DFT results

## CaYPd6 (space group P-6m2, #187), neutral Y self-interstitial, relative to the pure elements, supercell of 24 atoms
SOGGA results
remark: doubtful: it includes the strain energy of another functional's geometry
defect formation energy: 0.77 eV

## mercury pyroantimonate pyrochlore, neutral O vacancy defect (4-fold site), relative to the pure elements, supercell of 44 atoms
r2SCAN+D3(BJ)-ATM results
defect formation energy: 2.11 eV